First-principles data

r2SCAN+rVV10 gives trigonal In₂As₂TeSSe₄ (No. 156) (1/1 SL) a ρ_calc of 5.700 g/cm³, an average nearest-neighbor distance ⟨d_NN⟩ of 2.686 Å, a lattice constant a of 3.905 Å, a lattice parameter c of 18.86 Å, an average distance from S to its 6 nearest neighbors of 2.797 Å and an average distance from Te to its 6 nearest neighbors of 3.007 Å.
DFT (r2SCAN) gives orthorhombic AgPtIr₂W₄ (No. 25) a ρ_calc of 19.34 g/cm³, an average nearest-neighbor distance ⟨d_NN⟩ of 2.756 Å, a lattice constant a of 2.763 Å, a b of 4.488 Å, a lattice parameter c of 9.850 Å and an average distance from W to its 12 nearest neighbors of 2.784 Å.
DFT (r2SCAN) predicts that tetragonal CdCrHf₂ (No. 123) has a ρ_calc of 11.50 g/cm³, an average nearest-neighbor distance ⟨d_NN⟩ of 2.834 Å, a lattice constant a of 3.268 Å, a lattice parameter c of 7.049 Å and an average distance from Cd to its 14 nearest neighbors of 3.194 Å.
DFT (r2SCAN) predicts that monoclinic Pd₂IrFeLa₂Sb₄ (No. 11) (2/2 SL) has a ρ_calc of 9.350 g/cm³, an average nearest-neighbor distance ⟨d_NN⟩ of 2.734 Å, a lattice constant a of 9.190 Å, a b of 4.601 Å, a lattice parameter c of 10.30 Å and a cell angle beta (conventional cell) of 90.19 °.